{"compound": "vertical heterostructure of bottom WS2 (AbA), middle MoS2 (BcB) and top WS2 (CaC) monolayers", "system": "sites lettered from the bottom, anions in capitals, strained to a common lattice", "method": "optB86b-vdW", "remark": "not checked against measurements", "absolute VBM position (referenced to the vacuum above) [eV]": -5.527, "energy of the conduction band bottom with the top-side vacuum level set to zero [eV]": -4.407}
{"compound": "parallel-stacked bilayer WS2 in AbA BcB registry", "system": "at -2% biaxial strain, sites lettered from the bottom, anions in capitals", "method": "HSE06 on r²SCAN+rVV10 geometries", "remark": "not checked against measurements", "VBM at Γ relative to the vacuum level above [eV]": -5.940, "projected weight of the highest-energy valence band state on layer 1 from the bottom [%]": 48, "projected weight of the highest-energy valence band state on layer 2 from the bottom [%]": 52, "conduction band edge at a fraction 0.53 of the path from Γ to K with respect to the vacuum level above the slab [eV]": -3.733, "projected weight of the lowest-energy conduction band state on layer 1 from the bottom [%]": 57, "projected weight of the lowest-energy conduction band state on layer 2 from the bottom [%]": 43}
{"compound": "3-layer stack of GaS in AbbA CaaC AbbA stacking", "system": "sites lettered from the bottom, anions in capitals", "method": "HSE06 on r²SCAN+rVV10 geometries", "remark": "not checked against measurements", "valence band maximum at 0.12 of the way from Γ to M relative to the upper vacuum level [eV]": -6.352, "projected weight of the highest-energy valence band state on layer 1 from the bottom [%]": 24, "projected weight of the highest-energy valence band state on layer 2 from the bottom [%]": 52, "projected weight of the highest-energy valence band state on layer 3 from the bottom [%]": 24, "vacuum-aligned CBM at M (top-side vacuum reference) [eV]": -3.684, "projected weight of the lowest-energy conduction band state on layer 1 from the bottom [%]": 22}
{"compound": "an NbOI2-type monolayer of NbOCl2", "system": "at +4% strain along the metal-oxygen chain axis with the other axis held, relaxed from a polar start", "method": "DFT (LDA)", "remark": "not checked against measurements", "absolute VBM position (referenced to the vacuum above) [eV]": -6.034, "energy of the conduction band bottom with the top-side vacuum level set to zero [eV]": -5.066}
{"compound": "a 4-layer stack of H-MoTe2 in AbA BcB AbA BcB stacking", "system": "sites lettered from the bottom, anions in capitals", "method": "r²SCAN+rVV10", "remark": "not checked against measurements", "VBM at Γ relative to the vacuum level above [eV]": -5.025, "projected weight of the highest-energy valence band state on layer 1 from the bottom [%]": 11, "projected weight of the highest-energy valence band state on layer 2 from the bottom [%]": 45, "projected weight of the highest-energy valence band state on layer 3 from the bottom [%]": 36, "projected weight of the highest-energy valence band state on layer 4 from the bottom [%]": 8, "conduction band edge at a fraction 0.60 of the path from Γ to K with respect to the vacuum level above the slab [eV]": -3.992}
{"compound": "a stack of α-In2Se3 (fourfold side up), α-In2Se3 (fourfold side down) and α-In2Se3 (fourfold side down) (bottom to top) in AcBbA BcCaB CaAbC stacking", "system": "sites lettered from the bottom, anions in capitals", "method": "rev-vdW-DF2", "remark": "not checked against measurements; rough, as the gap is nearly or fully closed", "absolute VBM position (referenced to the vacuum above) [eV]": -6.479, "energy of the conduction band bottom with the top-side vacuum level set to zero [eV]": -6.561}
{"compound": "a 5-layer stack of BN in Ab Ca Bc Ca Ab stacking", "system": "sites lettered from the bottom, anions in capitals", "method": "DFT (LDA)", "remark": "not checked against measurements", "absolute VBM position (referenced to the vacuum above) [eV]": -5.886, "energy of the conduction band bottom with the top-side vacuum level set to zero [eV]": -1.826}
{"compound": "bilayer of α-In2Se3-type In2S3 (fourfold side up) on α-In2Se3-type In2S3 (fourfold side down) in AbBcA BcAaB stacking", "system": "sites lettered from the bottom, anions in capitals", "method": "HSE06 on r²SCAN+rVV10 geometries", "remark": "not checked against measurements", "E_VBM − E_vac (top-side vacuum, k at 0.39 of Γ→K) [eV]": -5.974, "projected weight of the highest-energy valence band state on layer 1 from the bottom [%]": 50, "projected weight of the highest-energy valence band state on layer 2 from the bottom [%]": 50, "Γ-valley conduction band edge Ec relative to the vacuum level on the upper side [eV]": -4.062, "projected weight of the lowest-energy conduction band state on layer 1 from the bottom [%]": 50, "projected weight of the lowest-energy conduction band state on layer 2 from the bottom [%]": 50}
{"compound": "WSe2/Ga2Se3 heterobilayer with polar α-In2Se3-type Ga2Se3", "system": "2×2 on √3×√3 cells, rotated by 30°, the polar layer strained to fit, the polar layer's dipole towards WSe2, which lies on its fourfold side", "method": "optB86b-vdW", "remark": "not checked against measurements", "absolute VBM position (referenced to the vacuum above) [eV]": -5.071, "energy of the conduction band bottom with the top-side vacuum level set to zero [eV]": -4.009}
{"compound": "a 5-layer stack of MoS2 in AbA BcB CaC AcA BaB stacking", "system": "sites lettered from the bottom, anions in capitals", "method": "optB86b-vdW", "remark": "not checked against measurements", "absolute VBM position (referenced to the vacuum above) [eV]": -5.469, "energy of the conduction band bottom with the top-side vacuum level set to zero [eV]": -4.497}
{"compound": "AbC AcB-stacked antiparallel bilayer HfSe2", "system": "at -4% biaxial strain, sites lettered from the bottom, anions in capitals", "method": "DFT (LDA)", "remark": "not checked against measurements; rough, as the gap is nearly or fully closed", "absolute VBM position (referenced to the vacuum above) [eV]": -5.031, "energy of the conduction band bottom with the top-side vacuum level set to zero [eV]": -5.424}
{"compound": "monolayer PtS2 supported on a monolayer of polar α-phase In2Se3", "system": "2×2 on √3×√3 cells, rotated by 30°, the polar layer strained to fit, the polar layer's dipole away from PtS2, which lies on its sixfold side", "method": "rev-vdW-DF2", "remark": "not checked against measurements", "absolute VBM position (referenced to the vacuum above) [eV]": -6.360, "energy of the conduction band bottom with the top-side vacuum level set to zero [eV]": -5.776}
{"compound": "parallel bilayer of CdI2-type ZnCl2 on H-MoTe2 in AbA CaB stacking", "system": "sites lettered from the bottom, anions in capitals, strained to a common lattice", "method": "r²SCAN+rVV10", "remark": "not checked against measurements", "valence-band maximum (VBM) at K vs. vacuum above the slab [eV]": -4.924, "projected weight of the highest-energy valence band state on layer 1 from the bottom [%]": 100, "projected weight of the highest-energy valence band state on layer 2 from the bottom [%]": 0.00, "energy of the conduction band bottom at K with the top-side vacuum level set to zero [eV]": -3.732, "projected weight of the lowest-energy conduction band state on layer 1 from the bottom [%]": 100, "projected weight of the lowest-energy conduction band state on layer 2 from the bottom [%]": 0.00}
{"compound": "AbC AcB-stacked antiparallel bilayer ZrSe2", "system": "at -2% biaxial strain, sites lettered from the bottom, anions in capitals", "method": "HSE06 on r²SCAN+rVV10 geometries", "remark": "not checked against measurements", "VBM at Γ relative to the vacuum level above [eV]": -5.900, "projected weight of the highest-energy valence band state on layer 1 from the bottom [%]": 78, "projected weight of the highest-energy valence band state on layer 2 from the bottom [%]": 22, "vacuum-aligned CBM at M (top-side vacuum reference) [eV]": -5.074, "projected weight of the lowest-energy conduction band state on layer 1 from the bottom [%]": 0.00, "projected weight of the lowest-energy conduction band state on layer 2 from the bottom [%]": 100}
{"compound": "monolayer WS2 on a polar monolayer of CuGaP2Se6", "system": "2×2 on 1×1 cells, the polar layer strained to fit, the polar layer's dipole away from WS2, which lies on its side without the Cu", "method": "optB86b-vdW", "remark": "not checked against measurements", "absolute VBM position (referenced to the vacuum above) [eV]": -5.839, "energy of the conduction band bottom with the top-side vacuum level set to zero [eV]": -4.940}
{"compound": "monolayer NbOBr2 in the NbOI2 structure", "system": "relaxed from a polar start", "method": "HSE06 on r²SCAN+rVV10 geometries", "remark": "not checked against measurements", "valence band maximum relative to the vacuum above (at X) [eV]": -6.425, "energy of the conduction band bottom at Y with the top-side vacuum level set to zero [eV]": -4.603}
{"compound": "a parallel bilayer of MoSe2 in AbA BcB stacking", "system": "at +4% biaxial strain, sites lettered from the bottom, anions in capitals", "method": "rev-vdW-DF2 with spin-orbit coupling", "remark": "not checked against measurements", "VBM at Γ relative to the vacuum level above [eV]": -5.164, "projected weight of the highest-energy valence band state on layer 1 from the bottom [%]": 46, "projected weight of the highest-energy valence band state on layer 2 from the bottom [%]": 55, "energy of the conduction band bottom at K with the top-side vacuum level set to zero [eV]": -4.638, "projected weight of the lowest-energy conduction band state on layer 1 from the bottom [%]": 100, "projected weight of the lowest-energy conduction band state on layer 2 from the bottom [%]": 0.00}
{"compound": "a 5-layer stack of WSe2 in AbA BcB CbC BcB AbA stacking", "system": "sites lettered from the bottom, anions in capitals", "method": "rev-vdW-DF2", "remark": "not checked against measurements", "absolute VBM position (referenced to the vacuum above) [eV]": -5.043, "energy of the conduction band bottom with the top-side vacuum level set to zero [eV]": -4.003}
{"compound": "AbbA BaC-stacked antiparallel heterobilayer of PtSe2 on GaSe", "system": "sites lettered from the bottom, anions in capitals, strained to a common lattice", "method": "rev-vdW-DF2", "remark": "not checked against measurements", "absolute VBM position (referenced to the vacuum above) [eV]": -5.663, "energy of the conduction band bottom with the top-side vacuum level set to zero [eV]": -4.565}
{"compound": "antiparallel bilayer of GaSe in AbbA BaaB stacking", "system": "sites lettered from the bottom, anions in capitals", "method": "DFT (LDA)", "remark": "not checked against measurements", "absolute VBM position (referenced to the vacuum above) [eV]": -5.632, "energy of the conduction band bottom with the top-side vacuum level set to zero [eV]": -4.030}
{"compound": "4-layer stack of InSe in AbbA CaaC AbbA BccB stacking", "system": "sites lettered from the bottom, anions in capitals", "method": "rev-vdW-DF2", "remark": "not checked against measurements", "absolute VBM position (referenced to the vacuum above) [eV]": -5.634, "energy of the conduction band bottom with the top-side vacuum level set to zero [eV]": -5.034}
{"compound": "a bilayer of WSSe (S-W-Se from the bottom) on MoSSe (Se-Mo-S from the bottom) in AbA CbC stacking", "system": "sites lettered from the bottom, anions in capitals, strained to a common lattice", "method": "DFT (LDA)", "remark": "not checked against measurements", "absolute VBM position (referenced to the vacuum above) [eV]": -4.719, "energy of the conduction band bottom with the top-side vacuum level set to zero [eV]": -3.833}
{"compound": "bilayer of α-In2Se3-type Ga2Se3 (fourfold side down) in AbBcA BaAcB stacking", "system": "sites lettered from the bottom, anions in capitals", "method": "optB86b-vdW", "remark": "not checked against measurements; rough, as the gap is nearly or fully closed", "absolute VBM position (referenced to the vacuum above) [eV]": -6.141, "energy of the conduction band bottom with the top-side vacuum level set to zero [eV]": -6.080}
{"compound": "untwisted (0°) bilayer of HfSe2 atop ZrSe2 with the bottom-to-top stacking sequence AbC BcA", "system": "sites lettered from the bottom, anions in capitals, strained to a common lattice", "method": "rev-vdW-DF2", "remark": "not checked against measurements", "absolute VBM position (referenced to the vacuum above) [eV]": -5.654, "energy of the conduction band bottom with the top-side vacuum level set to zero [eV]": -5.373}
{"compound": "NbOI2-type monolayer NbOI2", "system": "at -2% strain along the metal-oxygen chain axis with the other axis held, relaxed from a polar start", "method": "HSE06 on r²SCAN+rVV10 geometries", "remark": "not checked against measurements; it has no polar well", "VBM at Γ relative to the vacuum level above [eV]": -5.742, "Γ-valley conduction band edge Ec relative to the vacuum level on the upper side [eV]": -4.261}
{"compound": "H-MoSTe on WSe2 (bilayer, AbA BaB, Te-Mo-S bottom to top)", "system": "sites lettered from the bottom, anions in capitals, strained to a common lattice", "method": "rev-vdW-DF2 with spin-orbit coupling", "remark": "not checked against measurements", "E_VBM − E_vac (top-side vacuum, k at 0.06 of Γ→K) [eV]": -6.145, "projected weight of the highest-energy valence band state on layer 1 from the bottom [%]": 2, "projected weight of the highest-energy valence band state on layer 2 from the bottom [%]": 98, "conduction band edge at a fraction 0.56 of the path from Γ to K with respect to the vacuum level above the slab [eV]": -5.321, "projected weight of the lowest-energy conduction band state on layer 1 from the bottom [%]": 62, "projected weight of the lowest-energy conduction band state on layer 2 from the bottom [%]": 38}
{"compound": "a stack of MoSe2, WSe2 and MoSe2 (bottom to top) in AbA CaC AbA stacking", "system": "sites lettered from the bottom, anions in capitals, strained to a common lattice", "method": "r²SCAN+rVV10", "remark": "not checked against measurements", "VBM at Γ relative to the vacuum level above [eV]": -5.226, "projected weight of the highest-energy valence band state on layer 1 from the bottom [%]": 19, "projected weight of the highest-energy valence band state on layer 2 from the bottom [%]": 63, "projected weight of the highest-energy valence band state on layer 3 from the bottom [%]": 19, "energy of the conduction band bottom at K with the top-side vacuum level set to zero [eV]": -4.007, "projected weight of the lowest-energy conduction band state on layer 1 from the bottom [%]": 50}
{"compound": "WS2 monolayer on a polar CuInP2Se6 monolayer", "system": "2×2 on 1×1 cells, the polar layer strained to fit, the polar layer's dipole away from WS2, which lies on its side without the Cu", "method": "optB86b-vdW", "remark": "not checked against measurements", "absolute VBM position (referenced to the vacuum above) [eV]": -5.756, "energy of the conduction band bottom with the top-side vacuum level set to zero [eV]": -4.721}
{"compound": "antiparallel PtS2/HfS2 heterobilayer with AbC AcB stacking (PtS2 on top)", "system": "sites lettered from the bottom, anions in capitals, strained to a common lattice", "method": "rev-vdW-DF2", "remark": "not checked against measurements", "absolute VBM position (referenced to the vacuum above) [eV]": -6.395, "energy of the conduction band bottom with the top-side vacuum level set to zero [eV]": -5.459}
{"compound": "a 4-layer stack of WSi2N4 in AbBcBbA BcCaCcB AbBcBbA BcCaCcB stacking", "system": "sites lettered from the bottom, anions in capitals", "method": "HSE06 on r²SCAN+rVV10 geometries", "remark": "not checked against measurements", "VBM at Γ relative to the vacuum level above [eV]": -5.401, "projected weight of the highest-energy valence band state on layer 1 from the bottom [%]": 11, "projected weight of the highest-energy valence band state on layer 2 from the bottom [%]": 10, "projected weight of the highest-energy valence band state on layer 3 from the bottom [%]": 74, "projected weight of the highest-energy valence band state on layer 4 from the bottom [%]": 5, "energy of the conduction band bottom at K with the top-side vacuum level set to zero [eV]": -2.827}